Calculations on Zr2Mn2FeSi (space group Cmcm, #63) with r2SCAN yield a formation energy per atom of -0.42 eV atom⁻¹.